{"formula": "GaAs(110) with one OH on each top Ga and one H on each top As, with adsorbed ZrCl4", "case": "not dissociated, surface concentration 0.74E14 cm-2", "xc": "r2SCAN+rVV10", "remark": "not checked against measurements; the surface is metastable, as it has a lower form; at best metastable, as a reacted form is lower in r2SCAN+rVV10", "E_ads (negative for stable adsorption) [eV]": -1.70}
{"formula": "amorphous Ga-Zn oxide (Ga:Zn = 5:1)", "case": "Ga atom (bonded to 4 O; 2.21 Å from the defect) at an O vacancy with one H 2.0 Å away (charge -1; as H on metal; the missing O was bonded to 3 Ga; the metals nearest to the vacant site are Ga at 1.2 Å, Ga at 1.5 Å, Ga at 2.9 Å, Ga at 3.3 Å and Ga at 3.5 Å)", "xc": "DFT (r2SCAN)", "remark": "such values missed their lab check; a learned potential made the glass; metals trap two of the electrons; includes a lasting rearrangement of the glass", "nuclear quadrupole coupling constant C_Q of ⁷¹Ga [MHz]": -15.9, "quadrupolar asymmetry parameter ηQ": 0.86}
{"formula": "GaN(0001), with three F for every four top Ga atoms", "case": "reaction Ga(NMe2)* + F* + Ga(NMe2)3(g) → Ga(NMe2)2* + GaF(NMe2)2(g) at a top Ga atom (originally bonded to 3 N and 3 F), 1.40 nm² cell", "xc": "RPBE//r2SCAN+rVV10", "remark": "not checked against measurements; a state may be metastable; the polar slab has an unscreened field", "energy change on ligand uptake [eV]": 0.28}
{"formula": "single iron adatom at an A-type step, with its square microfacet, on Au(111)", "xc": "transition-state theory on PBEsol with r2SCAN+rVV10's prefactor", "remark": "the same calculation in r2SCAN+rVV10 missed its lab check on barriers; the adatom is metastable, as it's lower once it enters or rearranges the surface", "rate constant k(25 °C) per path for hops along the step's lower edge [s⁻¹]": 16, "rate constant k(100 °C) per path for hops along the step's lower edge [s⁻¹]": 3100, "rate constant k(250 °C) per path for hops along the step's lower edge [s⁻¹]": 1.3e+06, "rate constant k(400 °C) per path for hops along the step's lower edge [s⁻¹]": 3.5e+07}
{"formula": "the product complex of the gas-phase protolysis Rh(EtCp)(chd) + PH3 → Rh(PH2)(chd) + EtCpH", "case": "singlet; EtCpH: 1-ethylcyclopentadiene, chd: 1,3-cyclohexadiene", "xc": "ωB97X-D3(BJ)", "entropy relative to the separated reactants at 298 K and 1 bar [J/(mol K)]": -171.2, "total Hirshfeld charge of the reactant 1 fragment [e]": 0.20}
{"formula": "amorphous SiO2 with 1.4 free OH per nm²", "case": "etch step (*O)3Si(OH) + HF(g) → (*O)2SiF(OH) + *OH (HF breaking the Si-O back bond), at the Si that starts bonded to O at 1.62, O at 1.63, O at 1.65 and O at 1.66 Å, whose 1.66 Å bond breaks, 1.45 nm² cell", "xc": "transition-state theory on RPBE//r2SCAN+rVV10", "remark": "r2SCAN+rVV10 missed its lab check on barriers; one patch of a glass that a learned potential made; one site of one small amorphous model; the surface is metastable, as it has a lower form", "log₁₀ of the surface reaction rate constant k (s⁻¹) from the adsorbed state at 25 °C": -3.6}
{"formula": "wurtzite AlN", "case": "Ni substitutional on Al, charge state -1, 2 unpaired electrons, free-carrier scattering neglected, directionally averaged", "xc": "HSE06 (partly with r2SCAN force constants) + T-matrix and Boltzmann transport", "remark": "the same calculation in r2SCAN missed its lab check on dopants that give free carriers; the defect's scattering is probably a little low; leaves out scattering by the defect's spin or reorientation; from a small supercell, whose images affect the defect strongly; the force constants are rough", "phononic thermal conductivity at room temperature with 1 × 10¹⁷ defects per cubic centimeter [W/m-K]": 338, "phononic thermal conductivity at room temperature with 1 × 10¹⁸ defects per cubic centimeter [W/m-K]": 322, "lattice thermal conductivity (LTC) with 1 × 10^19 defects/cm^3 at room temperature [W/m-K]": 252, "κph (T = 300 K, N_def = 1 × 10²⁰ cm⁻³) [W/m-K]": 120, "phonon thermal conductivity at room temperature and a defect density of 1 × 10²¹ cm⁻³ [W/m-K]": 35.2}
{"formula": "gas-phase dissociation ScH(tBu)2⁺ → ScH(tBu) + tBu⁺", "xc": "ωB97M-V//ωB97X-D3(BJ)", "remark": "not checked against measurements", "fragmentation energy at 0 K [eV]": 2.49}